Formula & Space group & System & Method & Remark & Result \\
\hline
α-Al$_{2}$O$_{3}$ & - & Y$_{Al}$-Zr$_{Al}$ complex, charge 0, spin 1/2, about C3 symmetry, nucleus: Y with 6 O at 2.08 to 2.28 Å, part of the defect, 2.86 Å from the atom with the most spin & PBEsol on HSE06 geometries & - & integrated spin magnetization in the atom's Voronoi volume 0.133 electrons \\
1T-PtS$_{2}$ (monolayer, free-standing), defect: Pt adatom & - & - & rev-vdW-DF2 & not checked against measurements & binding energy of the free neutral atom to the sheet (positive if bound) 3.55 eV \\
CTa & No. 225 & V_Ta–P complex & PBEsol on rescaled r2SCAN geometries & not checked against measurements; the small cell strains the interstitial, raising its energy & base-10 logarithm of the number of vacancies per host atom needed to bind half of the phosphorus atoms at 100 °C -90.7; base-10 logarithm of the number of vacancies per host atom needed to bind half of the phosphorus atoms at 400 °C -50.4; base-10 logarithm of the number of vacancies per host atom needed to bind half of the phosphorus atoms at 800 °C -31.7 \\
single Zn adatom at a square-microfacet (A-type) step on the Cu(111) surface & - & - & r2SCAN+rVV10 & this method missed its lab check on metal adatoms & adatom binding energy at the foot of the step, relative to the free atom (negative if bound) -2.080 eV \\
β-Ga$_{2}$O$_{3}$ & No. 12 & Fe$_{Ga}$-S$_{O}$ complex, charge 0, spin 5/2, on the O site with 3 Ga at a mean 1.91 Å and the Ga site with 6 O at a mean 2.00 Å, about C1 symmetry, nucleus: O with 2 Ga at 1.83 to 1.93 Å and 1 Fe at 1.97 Å, 1.97 Å from the atom with the most spin & r2SCAN on HSE06 geometries & in a test radical the isotropic part was over 25% off the all-electron value & isotropic part of the ¹⁷O hyperfine tensor -17.3 MHz; axial component of the ¹⁷O hyperfine tensor, (A∥ − A$_{iso}$)/2 -2.71 MHz \\
saddle-point configuration for an inward O hop at the Ir(111) surface & - & 15.5 atoms of O per nm² adsorbed (9 per cell), weakest-bound atom between its most favourable site at most 2.15 Å below the surface and its most favourable site 2.15–4.3 Å below, the others remaining on the surface & rev-vdW-DF2 & the saddle leads to a state with a displaced host atom & z(O) − z(top atoms of clean surface) -1.73 Å; d$_{min}$(O–Ir) 1.85 Å; shortest distance from this oxygen atom to another oxygen atom of the layer 3.10 Å; O Bader charge -0.85 e \\
a-In–Ga–Zn–O with cation ratio In:Ga:Zn = 1:3:6 & - & Zn atom (bonded to 4 O at 1.89 to 2.03 Å), sample 7, generated by quenching, no defect introduced & HSE06 on r2SCAN geometries & such values missed their lab check; a learned potential made the glass & ⁶⁷Zn NQCC (C_Q) -19.8 MHz \\
reaction cyclo[C(CH$_{2}$CH$_{3}$)CH$_{2}$CH$_{2}$CH$_{2}$CH$_{2}$]* → cyclo[C(CH$_{2}$CH$_{3}$)CH$_{2}$CH$_{2}$CH$_{2}$CH]* + H* on Al-terminated Ni$_{2}$Al$_{3}$(10-11) & - & - & optB88-vdW//rev-vdW-DF2 & the same calculation in rev-vdW-DF2 missed its lab check & E$_{TS}$ − E$_{IS}$, with the adsorbed reactant as initial state 1.06 eV \\
Au_i in amorphous ZrB$_{2}$ & - & inserted into the largest voids, then relaxed, average over sites & r2SCAN & this method missed its lab check; a learned potential made the glass; some hops end in hardly any well; single hops understate the barrier to diffusion & migration barrier of the lowest-energy single hop, relative to its starting site 2.19 eV; solution energy at the saddle point of the lowest-barrier hop, relative to bulk Au 3.09 eV \\
otherwise clean Si(001)-2×1 under +3.0% in-plane strain & - & reaction SiH3* → SiH2* + H* (decomposition of an adsorbed fragment; the group's H moves to a surface Si atom that is two bonds from its site) at the two atoms of one dimer (Si-SiH3 and Si-H), 2.51 nm² supercell & r2SCAN+rVV10 & this method missed its lab check on barriers; a bare dimer is flat rather than buckled in some state; a spin crossing wasn't calculated; its electronic state is in doubt; on this stretched face a flat dimer may be lower & activation energy of the reverse reaction 0.45 eV \\
chd* → cyclo[CH$_{2}$CHCHCHCHCH]* + H* on Ru(0001) with 11.8 F nm⁻² preadsorbed & - & 1.02 nm² cell, chd: 1,3-cyclohexadiene & rev-vdW-DF2 & the barrier may be too low, as DFT didn't follow the whole path & d$_{TS}$(C-H), breaking bond 1.54 Å; imaginary frequency of the transition state (magnitude, rigid slab) 795 cm⁻¹; Q$_{ads}$^TS (Bader, net) 0.69 e; ΔZPE‡ (forward) -0.15 eV \\
(100)-oriented Si$_{0.5}$Ge$_{0.5}$ (2×1 reconstruction, starting termination of one H per dimer atom, subsequent HF uptake of 3.3 nm⁻²) & - & recoil ejection of F from the surface, outward normal impulse on an outermost fluorine atom bound to 1 surface silicon atom, recoil energy 8.195 eV, one trajectory in a 1.22 nm² simulation cell at 0 K & r2SCAN molecular dynamics & - & fluorine height increase Δh at 76.06 fs 3.51 Å \\